First-principles data

crystal, space group, system, method, remark, result
Cs4HClBr2, P2/m, -, hybrid DFT (HSE06), -, a-axis length 8.663 Å; unit cell dimension b 5.005 Å; lattice parameter c 8.697 Å
Sc5IrIn4, P4/mmm, "(110) surface, thickness t = 6.7 Å", hybrid DFT (HSE06), doubtful: it includes the strain energy of another functional's geometry, γ_surf 1.21 J/m^2